First-principles data

| Formula | Case | Theory | Remark | Φ_bare [eV] |
|---|---|---|---|---|
| bare Cu(111) surface | ordered monolayer of the amine C8H19N (R-NH2 → RNH2*, R = octyl), 5.21 molecules per nm², 2 per cell | rev-vdW-DF2 | not checked against measurements | 5.07 |